Calculated properties

compound; case; method; remark; tensile surface stress along the 10.54 Å in-plane lattice vector (compression negative) [N/m]; surface stress τ transverse to the 10.54 Å unit-cell edge (τ > 0 tensile) [N/m]; absolute off-diagonal component of the surface stress tensor, with one axis along the 10.54 Å cell edge [N/m]
unsupported (110) nanosheet comprising 8 cationic layers of m-Hf0.5Zr0.5O2 (P21/c); alternating Hf/Zr planes, (2×1) surface cell, no adsorbates; r²SCAN+rVV10; not checked against measurements; -2.57; 1.61; 0.22